Calculated properties

Co2PtNi2Al5 [P4/mmm]
functional: MACE-MPA-0 (machine-learned potential)
energy relative to the P4mm order with 9% unlike pairs: -2.423 meV/atom